Simulation summary

[PET-OMAD-S (machine-learned potential)] cesium strontium chloride (space group P4/mbm), (100) face, 15.5-Å-thick slab: surface energy per unit area = 0.22 J/m^2